Calculated properties

crystal	space group	case	functional	remark	result
Al2Ga4P5As	Cm	-1% biaxial strain in the (001) plane	DFT (PBEsol)	-	mh* (harmonic average over directions) 0.303 m_e; E_strained − E_unstrained 2.127 meV/atom; average in-plane stress (tensile positive) -1.584 GPa
hafnium(IV) chloride	P2/c	-1% uniaxial strain along [001]	PBE+D3(BJ)	doubtful	mh* (harmonic average over directions) 1.775 m_e
IrTaO4	P21/c	at 20 GPa	r2SCAN meta-GGA	doubtful	mh* (harmonic average over directions) 1.086 m_e
LaGe2NbO6	Amm2	-	DFT (PBE)	doubtful	mh* (harmonic average over directions) 4.888 m_e
InY5N6	C2/m	-	DFT (PBEsol)	-	mh* (harmonic average over directions) 0.496 m_e
WSe3	P4/ncc	-1.5% biaxial strain in the (001) plane, other dimensions held	PBE+D3(BJ)	doubtful: the gap is so narrow that the bands may be inverted	mh* (harmonic average over directions) 0.538 m_e
AlNaCs2Cl6	Fm-3m	-	DFT (PBEsol)	doubtful	mh* (harmonic average over directions) 1.635 m_e
Ta3VN4O4	Cm	on the lattice of Ta3NbN4O4	r2SCAN meta-GGA	-	mh* (harmonic average over directions) 1.183 m_e
HgZnMgTe3	Imm2	-	AM05	-	mh* (harmonic average over directions) 0.176 m_e
GeSi3O8	C2	-	DFT (PBEsol)	-	mh* (harmonic average over directions) 2.342 m_e
Ga3PAsSb	Imm2	-	revPBE+D3(BJ)	-	mh* (harmonic average over directions) 0.094 m_e; modulus of rigidity (Hill average) 40.86 GPa; VRH-averaged elastic modulus E 102.7 GPa; polycrystalline Poisson's ratio ν (Hill average) 0.256; Vickers hardness predicted by an empirical model 6.170 GPa
Ge2Si3	Imm2	-0.5% uniaxial strain along [001]	DFT (PBEsol)	doubtful: the gap is so narrow that the bands may be inverted	mh* (harmonic average over directions) 0.166 m_e